Simulation summary

DFT (PBE) predicts that Pb substituting for Cu in CuBiOTe (P4/nmm) (1 in 8) has a mean distance from the doped site to its 8 nearest neighbours of 3.222 Å and a change in volume per atom of 7.752 %.

r2SCAN meta-GGA gives Pd4S(100) surface (P-42_1c) (7.7 Å thick layer) a work function of 4.9 eV.

LAK predicts that As substituting for O (next to 5 Mg and 1 Zn) in ordered Mg0.8Zn0.2O (C2/m) (site fraction 1/15) has a net spin moment of the cell of 1 μB and a largest spin moment on one atom of 0.370 μB.

DFT (PBE) gives the (100) surface of Ni3Fe (I4/mmm) (3.5 Å film) a work function of 4.7 eV.

DFT-LDA predicts that marcasite-type CrSb2(010) surface (6.8 Å thick layer) has a net magnetic moment of 1.2 μB/atom.

DFT (PBE) gives a neutral vacancy on the Rh sublattice in TiRh3 (Pm-3m) (supercell of 32 atoms, under titanium-rich conditions) (remark: doubtful: it includes the strain energy of another functional's geometry) a formation energy of 1.7 eV.

DFT (PBEsol) gives In2AlSb3(11-20) surface (P3m1) (9.1 Å thick layer) an ionization energy of 4.7 eV.

DFT-LDA predicts that a 2D sheet of GeC (P6_3/mmc) (4-layer slab) has an electron affinity of 4.5 eV.